Calculated properties

a free-standing (211) film of 4 cation layers cut from antipolar orthorhombic (Pbca) ZrO2, indexed on a 10.1 × 5.3 × 5.1 Å cell, bare / r²SCAN+rVV10 (remark: not checked against measurements) / average bond distance in metal layer 1 counting inward from the surface (mean of top and bottom) 2.126 Å / average bond distance in metal layer 2 counting inward from the surface (mean of top and bottom) 2.149 Å
m-HfO2 (010) slab in vacuum (P21/c, 6 cation layers), H2O adsorbed on both faces, 1 per 26 Å² on each / r²SCAN+rVV10 (remark: not checked against measurements; sensitive to the arrangement of H) / layer-averaged bond length for cation layer 1 (layer 1 at the face with the higher vacuum level) 2.109 Å / layer-averaged bond length for cation layer 2 (layer 1 at the face with the higher vacuum level) 2.122 Å / layer-averaged bond length for cation layer 3 (layer 1 at the face with the higher vacuum level) 2.126 Å / layer-averaged bond length for cation layer 4 (layer 1 at the face with the higher vacuum level) 2.126 Å / layer-averaged bond length for cation layer 5 (layer 1 at the face with the higher vacuum level) 2.123 Å / layer-averaged bond length for cation layer 6 (layer 1 at the face with the higher vacuum level) 2.116 Å
a free-standing (111) film of 3 cation layers cut from polar orthorhombic (Pca21) Hf0.5Zr0.5O2, polar axis c, Hf and Zr in alternate planes, 1×2 cell, with 1 × (O²⁻ added on the positive face and O²⁻ taken off on the negative face) per 91 Å² cell / r²SCAN+rVV10 (remark: not checked against measurements) / average bond length d_avg in cation layer 1 counted from the face on the positive side of the polarization 2.102 Å / average bond length d_avg in cation layer 2 counted from the face on the positive side of the polarization 2.136 Å / average bond length d_avg in cation layer 3 counted from the face on the positive side of the polarization 2.112 Å